First-principles data

Calculations on monoclinic Ag2In4Ni2Bi3Sb (space group C2, no. 5) with r2SCAN+rVV10 (remark: doubtful: the cell and its end members may not have kept one structure) yield a formation energy referenced to the F222 phases of AgIn2NiBi2 and AgIn2NiSb2 of -3.831 meV atom⁻¹.